HSE06@PBE run on MgO2Zn(11-20) surface (P3m1), 4.9-Å-thick slab finished: computed E_gap = 3.87 eV [observed: Mg0.5Zn0.5O (alloy): band gap 4.5 eV (film)]
GGA-PBEsol run on stannite CuZn2GaSe4 (I-42m), Hg substituting for Cu, 1 in 4 finished: lattice constant a = 5.684 angstrom, lattice parameter c = 11.26 angstrom, average distance from the dopant site to its 4 nearest neighbors = 2.647 angstrom, ΔV_atom/V_atom = 3.518 %
GGA-PBEsol run on cubic gallium phosphide, Si incorporated on the Ga sublattice, 25% Si-doped (remark: doubtful) finished: net spin magnetization integrated over the cell = 0.139 Bohr magnetons, largest single-site spin moment (m_max) = 0.013 Bohr magnetons
PET-OMat-S (machine-learned potential) run on GeNiSi(110) surface (F-43m), 9.8-Å-thick slab finished: specific surface energy = 0.94 J m-2